Q: What does PET-OMat-S (machine-learned potential) give for Sb on the Se site (Sb<sub>Se</sub>) in PbSnSSe (space group Pmm2) (1 in 8)?
A: The substitution energy is 1.5 eV.

Q: What does r²SCAN+rVV10 give for a freestanding sheet of 4H-SnS<sub>2</sub> (space group P6<sub>3</sub>mc) (1 layer)?
A: The ionization potential is 7.1 eV.
Measurements on SnS2 (P-3m1) find an ionisation energy of 6.44 eV (single crystal, 300 K, slight surface contamination, possible band bending, XPS).

Q: What does GGA-PBEsol give for a sheet of PbBrI (space group P3m1) (3 layers) (remark: doubtful)?
A: The electron affinity is 3.7 eV.

Task: estimate the PBE+D3(BJ) result for ordered Mg<sub>0.5</sub>Zn<sub>0.5</sub>Sn<sub>0.5</sub>Ge<sub>0.5</sub>O<sub>3</sub> (space group R3) (remark: doubtful: it includes the strain energy of another functional's geometry).
Answer: energy of mixing from MgZnGe2O6 and MgZnSn2O6 in the R3 structure 12.23 meV/atom